## SrAgPd2Ga (I-4m2, tetragonal)
DFT (PBEsol) results
single-crystal elastic constant C33: 126.2 GPa
single-crystal elastic constant C44: 18.28 GPa
Drude plasma energy ħω_p averaged over directions: 4.111 eV
in-plane Drude plasma frequency: 4.716 eV
directionally averaged resistivity–mean free path product: 18.06 10⁻¹⁶ Ω m²
ρ0λ within the basal plane: 14.14 10⁻¹⁶ Ω m²

## BeZn3S4 (I-42m, tetragonal)
DFT (PBEsol) results
single-crystal elastic constant C33: 116.8 GPa
single-crystal elastic constant C44: 54.77 GPa
highest Gamma-point phonon wavenumber of the calculated cell: 530.7 cm⁻¹
νH: 0.290
polycrystalline P-wave velocity: 5.945 km s⁻¹
transverse acoustic velocity vT in polycrystalline form: 3.235 km s⁻¹

## ZrTaPt (P4/nmm)
DFT (PBEsol) results
single-crystal elastic constant C33: 185.4 GPa
single-crystal elastic constant C44: 43.71 GPa
νH: 0.403
polycrystalline P-wave velocity: 3.949 km s⁻¹
transverse acoustic velocity vT in polycrystalline form: 1.589 km s⁻¹
θD from elastic constants: 202.3 K

## HfZrGe2As2 (P4mm, tetragonal)
DFT (r2SCAN) results
single-crystal elastic constant C33: 234.6 GPa
single-crystal elastic constant C44: 48.47 GPa
νH: 0.245
polycrystalline P-wave velocity: 5.087 km s⁻¹
transverse acoustic velocity vT in polycrystalline form: 2.958 km s⁻¹
θD from elastic constants: 368.1 K

## Co5SbTe2 (I4/mmm, tetragonal)
rVV10 results
single-crystal elastic constant C33: 57.79 GPa
single-crystal elastic constant C44: 18.60 GPa
νH: 0.249

## CsYCdI6 (P312)
PBE0-1/3 results
single-crystal elastic constant C33: 9.34 GPa
single-crystal elastic constant C44: 3.45 GPa
νH: 0.331
polycrystalline P-wave velocity: 1.902 km s⁻¹
transverse acoustic velocity vT in polycrystalline form: 0.955 km s⁻¹
θD from elastic constants: 86.06 K

## HfZrS2Te2 (P3m1, trigonal)
optB88-vdW results
single-crystal elastic constant C33: 32.58 GPa
single-crystal elastic constant C44: 5.80 GPa
νH: 0.280

## CaAl2Se4 (I-4)
SOGGA results
remark: doubtful: it relaxed to a cell whose proportions differ from the given one's by over 8%
single-crystal elastic constant C33: 31.66 GPa
single-crystal elastic constant C44: 16.77 GPa
νH: 0.268
polycrystalline P-wave velocity: 3.713 km s⁻¹
transverse acoustic velocity vT in polycrystalline form: 2.090 km s⁻¹
θD from elastic constants: 237.7 K

## Ba2Zn2SiSn (P-6m2, hexagonal)
DFT (PBEsol) results
single-crystal elastic constant C33: 62.56 GPa
single-crystal elastic constant C44: 28.60 GPa
νH: 0.240
polycrystalline P-wave velocity: 3.882 km s⁻¹
transverse acoustic velocity vT in polycrystalline form: 2.270 km s⁻¹
θD from elastic constants: 246.1 K

## ZrVP (I4/mmm)
DFT (PBEsol) results
single-crystal elastic constant C33: 326.4 GPa
single-crystal elastic constant C44: 106.3 GPa
νH: 0.288

## Ti8CuRuRh2 (I4/mmm)
DFT (PBEsol) results
single-crystal elastic constant C33: 230.8 GPa
single-crystal elastic constant C44: 99.55 GPa
νH: 0.292
polycrystalline P-wave velocity: 6.268 km s⁻¹
transverse acoustic velocity vT in polycrystalline form: 3.399 km s⁻¹
θD from elastic constants: 459.8 K

## BeCN2 (I-4m2, tetragonal)
DFT (LDA) results
single-crystal elastic constant C33: 498.3 GPa
single-crystal elastic constant C44: 4.79 GPa
νH: 0.382